DFT results

O4 Sc1 Ta1 (Cmc21), at a pressure of 10 GPa by MACE-MPA-0 (machine-learned potential) → cell volume per atom 12.1 A^3/atom
chalcopyrite MgSiP2 (I-42d) by DFT-LDA → m_h* (harmonic average over directions) 0.329 m₀